First-principles data

| compound | case | theory | result |
|---|---|---|---|
| the first transition state in the aqueous cleavage of the Si-O bond of Si(OSi(OH)3)F2-OSi(OH)3 (a cluster model of SiO2) by water | 3 further explicit waters, in pure water, associative path; at this point: Si-O forms | ωB97M-V/SMD//B3LYP-D4 | Wiberg bond index of the Si–O bond to the leaving group 0.73; net atomic charge of the silicon centre from intrinsic atomic orbitals 2.03 e; charge of the departing O atom in the intrinsic atomic orbital basis -1.02 e; Si-O Wiberg bond order (forming bond) 0.22 |
| the third transition state in the aqueous cleavage of the Si-O bond of Si(OH)F2-OSiH3 (a cluster model of SiO2) by water (helped by H2SO4) | 3 further explicit waters, etchant at 1 mol/L, its parts already together, associative path; at this point: Si-O breaks | ωB97M-V/SMD//B3LYP-D4 | Wiberg bond index of the Si–O bond to the leaving group 0.22; net atomic charge of the silicon centre from intrinsic atomic orbitals 2.01 e; charge of the departing O atom in the intrinsic atomic orbital basis -0.87 e |